Calculated properties

Compound, Symmetry, Case, Theory, Result
Co3 Si1, Fm3̄m, "(110) surface plane, slab: large", RPBE, DFT-RPBE adsorption energy E_ads of N -0.37 eV; DFT-RPBE adsorption energy E_ads of O 0.06 eV; ΔE_N* − ΔE_O* (RPBE) -0.43 eV
orthorhombic YFO, Pnma, (100) surface plane, r2SCAN+U, surface energy γ 1.36 J/m^2
LiY2CuSe4, Pmn21, (010) surface, r²SCAN, surface energy γ 0.49 J/m^2
Cs1 La3 Sn1 Te3, P2₁/m, (001) surface plane, r²SCAN, ionization energy 1.01 eV